revPBE+D3 gives Co1 Sc2 (I4/mcm) a spin moment of Sc of 0.00 μB and a spin moment of Co of 0.00 μB.

optB88-vdW predicts that C14 ScFe2 (P63/mmc) has a spin moment of Sc of 0.34 μB and a spin moment of Fe of 1.59 μB.

HSE06 hybrid DFT predicts that hcp Sc (P63/mmc) has a spin moment of Sc of 0.46 μB.